DFT results

According to HSE06, LiGaGeSe4 in I-4 has a calculated minimum vertical gap between the valence and conduction bands of 2.93 eV.
According to r2SCAN+rVV10, Tl2AuPSe4 in P2_1/m has a magnetization M of 0.00 μ_B/atom.
According to r2SCAN, Li2RhIn2 in R-3m has a volumetric mass density of 6.77 g/cm^3, an energy above the lowest-energy combination of other phases of -12 meV per atom and an electronic density of states at the Fermi level N(EF) of 0.35 per eV per atom.
According to r2SCAN+U, LiCoVF7 in P-1 (element: Li) has an avg. E_bind of Li in the lattice of 5.11 eV per atom, an average potential vs. Li metal for complete Li removal of 5.11 V, a volume change upon lithium uptake relative to the lithium-free structure of 0.5 %, an energy of the fully Li-extracted structure relative to competing phases of 63 meV per atom and a mean Li extraction potential from full to zero Li content of 5.11 V.